Compound  System  Functional  Bader charge of the Zn atom [e]  Summed ligand Bader charge [e]  Outward relaxation of the Zn atom [Å]  Shortest bond length between the Zn atom and the surface [Å]  Number of bonds still linking the Zn atom to the surface
ZnF2(110) slab  top Zn atom (originally bonded to 5 F) carrying 1 acac (the surface has 1 F fewer), 1.65 nm² surface cell  r2SCAN+rVV10  1.53  -0.66  0.18  2.05  5